crystal	theory	result
I4_1/amd CaCrO4(100) on R-3m Ca2PI(0001)	r2SCAN+rVV10 with HSE06 band edges	valence band step from Ca2PI to CaCrO4 -2.90 eV; conduction band step from Ca2PI to CaCrO4 -1.66 eV
P2/c MgWO4(010) on P4_2/mnm SnO2(100)	r2SCAN+rVV10 with HSE06 band edges	valence band step from SnO2 to MgWO4 0.434 eV; conduction band step from SnO2 to MgWO4 2.39 eV
P4/nmm LaOCl(001) on P4/nmm CaHBr(001)	r2SCAN+rVV10 with HSE06 band edges	valence band step from CaHBr to LaOCl -0.482 eV; conduction band step from CaHBr to LaOCl -0.0339 eV
Cmcm BaPdS2(010) on P-4m2 AlInP2(100) [zincblende (110)]	r2SCAN+rVV10 with HSE06 band edges	valence band step from AlInP2 to BaPdS2 -0.525 eV; conduction band step from AlInP2 to BaPdS2 -1.51 eV